According to mBJ, Ag2Br2Cl4Pd (Pnnm, No. 58) has a calculated mBJ band gap indirectness (E_dir − Eg) of 0.12 eV.
At the mBJ level, BiTeI (Pnma) shows a calculated mBJ band gap indirectness (E_dir − Eg) of 0.05 eV.